Computed values

| compound | symmetry | case | method | remark | result | experiment |
|---|---|---|---|---|---|---|
| monoclinic CoPtGeSi | Pm | - | PET-OMat-S (machine-learned potential) | - | G_VRH 70.17 GPa; polycrystalline Young's modulus (Hill) 184.2 GPa; isotropic Poisson ratio (VRH) 0.313; polycrystalline longitudinal sound velocity 5.015 km/s; speed of sound (shear waves, polycrystal) 2.618 km/s; Debye temperature derived from elastic moduli 358.5 K | - |
| tetragonal In2AlP3 | I-4m2 | using the In2AlAs3 cell parameters | r2SCAN meta-GGA | - | G_VRH 36.96 GPa; polycrystalline Young's modulus (Hill) 87.35 GPa; C11 101.1 GPa; C12 8.83 GPa; C13 27.86 GPa | - |
| trigonal CuBe2As2 | P-3m1 | - | MACE-MPA-0 (machine-learned potential) | - | G_VRH 16.33 GPa; polycrystalline Young's modulus (Hill) 45.86 GPa; C11 114.8 GPa; C12 68.83 GPa; C13 59.03 GPa; C33 115.9 GPa | - |
| MnFe2CoNi12 | R-3m | - | PET-OMat-S (machine-learned potential) | - | G_VRH 92.84 GPa; polycrystalline Young's modulus (Hill) 236.4 GPa; C11 325.5 GPa; C12 112.1 GPa; C13 84.68 GPa; C33 350.3 GPa | - |
| rhombohedral GeSi6C7 | R3m | - | SevenNet-0+D3(BJ) (machine-learned potential) | - | G_VRH 120.7 GPa; polycrystalline Young's modulus (Hill) 305.4 GPa; C11 393.0 GPa; C12 157.5 GPa; C13 103.6 GPa; C33 434.7 GPa | - |
| Ni2Cu2N | P4/mmm | - | SevenNet-0 (machine-learned potential) | - | G_VRH 52.72 GPa; polycrystalline Young's modulus (Hill) 146.2 GPa; C11 328.5 GPa; C12 154.3 GPa; C13 154.3 GPa; C33 352.9 GPa | - |
| tetragonal RbPb2I5 | I4/mcm | - | PET-MAD-S 1.6 (machine-learned potential) | - | G_VRH 7.76 GPa; polycrystalline Young's modulus (Hill) 19.50 GPa; C11 24.63 GPa; C12 16.88 GPa; C13 6.32 GPa; C33 17.52 GPa | - |
| tetragonal ordered In0.5Al0.5Sb | P-4m2 | - | DFT (PBEsol) | - | G_VRH 24.55 GPa; polycrystalline Young's modulus (Hill) 62.98 GPa; relative energy vs. the P3m1 polymorph -9.23 meV atom⁻¹; isotropic Poisson ratio (VRH) 0.283; estimated Vickers hardness (empirical correlation) 3.707 GPa | - |
| body-centered cubic titanium | - | - | EAM (force field) | doubtful: the cell is unstable against strain in DFT | G_VRH 30.45 GPa; polycrystalline Young's modulus (Hill) 83.81 GPa; C11 120.1 GPa; C12 109.2 GPa; C44 77.30 GPa; isotropic Poisson ratio (VRH) 0.376 | shear modulus = 15.3 GPa (β (bcc), 1273 K, average computed from measured single-crystal constants); Ti (P63/mmc): Poisson's ratio = 0.34 (>99% purity); Ti (alpha, P63/mmc): Young's modulus = 105 GPa (polycrystal) |
| monoclinic ZrTi5N6 | C2/m | - | PET-OMat-S (machine-learned potential) | - | G_VRH 146.3 GPa; polycrystalline Young's modulus (Hill) 369.5 GPa | - |
| cubic molybdenum | Im-3m | - | SevenNet-0 (machine-learned potential) | - | G_VRH 15.98 GPa; polycrystalline Young's modulus (Hill) 46.94 GPa; C11 321.0 GPa; C12 217.3 GPa; C44 5.19 GPa | shear modulus = 116 GPa (bcc), Young's modulus = 324 GPa (bcc, 298 K), C11 = 460 GPa (bcc, single crystal, 298 K), C12 = 168 GPa (single crystal, 298 K), C44 = 108 GPa (single crystal) |
| cubic SnBi | Fm-3m | - | PET-OMat-S (machine-learned potential) | - | G_VRH 14.83 GPa; polycrystalline Young's modulus (Hill) 40.40 GPa; C11 99.51 GPa; C12 23.47 GPa; C44 6.93 GPa; isotropic Poisson ratio (VRH) 0.362 | - |